{"compound": "ScAgPtO4", "space_group": "Imma", "system": "neutral Ag vacancy, 28 atoms per supercell", "method": "r²SCAN", "mean outward relaxation of the nearest neighbours around the defect [angstrom]": -0.003, "maximum host-atom displacement [angstrom]": 0.068}
{"compound": "MnZn2O3", "space_group": "Cc", "system": "neutral Mn vacancy, 36 atoms per supercell", "method": "r²SCAN", "mean outward relaxation of the nearest neighbours around the defect [angstrom]": 0.207, "maximum host-atom displacement [angstrom]": 0.352}